formula & space group & method & volume [Å³/atom] \\
\hline
Sn$_{2}$Ni$_{2}$Co & Pnma & r2SCAN & 15 \\